{"compound": "blue gold (AuIn2)", "system": "+0.5% isotropic strain within the (110) plane", "method": "HSE06", "N(E) within ~0.2 eV of E_F [states/eV per atom]": 0.306, "average Fermi velocity [10⁵ m/s]": 13.80, "total energy per atom referenced to zero strain [meV per atom]": 0.275, "half-trace of the in-plane stress tensor (compression negative) [GPa]": 0.294}